DFT results

crystal; space group; functional; remark; ΔHf [eV atom⁻¹]; experimental value
orthorhombic Hf3SnO8; No. 65; SCAN; doubtful: it includes the strain energy of another functional's geometry; -3.28; -
monoclinic ordered Mg0.25Zn0.75O; No. 8; DFT-PBE; -; -1.75; -
perovskite-type YRh3B; Pm-3m; PET-OMat-S (machine-learned potential); -; -0.79; -
orthorhombic Fe2PtNi; No. 65; SevenNet-0 (machine-learned potential); -; -0.09; -
Ga5AlP6; Cm; PET-OMAD-S (machine-learned potential); -; -0.42; -
orthorhombic hafnium digermanide; No. 70; DFT-PBEsol; -; -0.55; -
cubic PdFe; No. 221; DFT (LDA); not the ground state; 0.17; -
tetragonal barium metatitanate; No. 99; rSCAN; -; -3.42; formation enthalpy -394.8 kcal/mol, or -3.424 eV/atom
cubic FePtNiGa; No. 216; DFT-PBE; -; -0.27; -
monoclinic VMoSi4; No. 12; SevenNet-0 (machine-learned potential); -; -0.50; -
FeNi2; I4/mmm; rev-vdW-DF2; -; -0.04; -
TaMoC2; Imm2; DFT-PBEsol; -; -0.24; -